Calculated properties

Task: estimate the r2SCAN+U result for K3SrNp2O9 (P3m1).
Answer: mean Bader charge (K) 0.87 e, mean Bader charge (Sr) 1.63 e, mean Bader charge (Np) 2.87 e and mean Bader charge (O) -1.11 e

Task: estimate the r2SCAN+rVV10 result for CuGa2AsTe2 (I-4m2).
Answer: bulk modulus 63 GPa

Q: What does DFT (r2SCAN) give for In₃PdY (Pnma)?
A: The volume is 22.9 Å³ per atom.

Q: What does r2SCAN+rVV10 give for YIn2GeTe4 (P2/m)?
A: The volume is 30.4 Å³ per atom.

Q: What does DFT (r2SCAN) give for As₃MnRh₄Sr₂ (P-4m2)?
A: The calculated band gap is 0.00 eV.

Task: estimate the DFT (r2SCAN) result for Ba₃GeO₄ (Pmn2₁).
Answer: electron density of states mass 2.2 m_e, effective density of conduction states at 300 K 8e+19 per cm³, distance to the next conduction band 0.00 eV, hole mass 1.0 m_e, hole density of states mass 1.8 m_e and effective density of valence states at 300 K 5.9e+19 per cm³

Task: estimate the DFT (r2SCAN) result for GeNiSiZr₂ (C2/m).
Answer: unscreened plasma energy of free electrons 2.79 eV, least unscreened plasma energy over polarisations 2.67 eV, lowest plasmon 17.95 eV, sunlight absorbed by an opaque piece 48 %, daylight through a 10 nm film 26 % and width of hyperbolic range 0.00 eV

Task: estimate the DFT (r2SCAN) result for Mn₂Si₅Ta₄ (Ibam).
Answer: states at Fermi level with spin-orbit coupling 0.38 per eV per atom and cohesive energy with spin-orbit coupling 5.94 eV/atom